Formula	Symmetry	System	Method	Result
TiIrO4(1 0 0)	Pmn21, No. 31	9.2 Å film	DFT-LDA	work function 5.44 eV
W4Mo4Cr(0 1 0)	Fmmm, No. 69	4.7 Å film	DFT (r2SCAN)	calculated band gap 0.00 eV
Y2ScGaN4	C2/m, No. 12	neutral Y interstitial, 32-atom cell, from the pure elements	PET-OMat-S (machine-learned potential)	formation energy 3.61 eV
Cs2Ga2As2O	-	(110) film, about 8 Å thick (on the ordered crystal's own axes), with Tl for the outermost Cs	hybrid DFT (HSE06)	calculated band gap 2.00 eV